Computed values

Calculations on Cl_O in amorphous In-Ga-Zn-O (In:Ga:Zn = 1:1:2) (first coordination shell of the O site before defect formation: In 2.04 Å, Zn 2.07 Å, Zn 2.10 Å, In 2.17 Å) with HISS (remark: a learned potential made the glass; not checked against measurements; one site in one model; includes a lasting rearrangement of the glass) yield a V_O filling energy per ½Cl2 (charge 0 vacant, +1 occupied, εF at the CBM, negative if energy is released) of -2.37 eV.

Calculations on one Cl atom replacing one O atom in amorphous Ga-Zn oxide (Ga:Zn atomic ratio 5:1) (per-site values, averaged) with r²SCAN (remark: a learned potential made the glass; not checked against measurements; the sites that gave a value needn't be typical) yield a V_O filling energy per ½Cl2 (charge +2 vacant, +1 occupied, εF at the CBM, negative if energy is released) of -1.72 eV.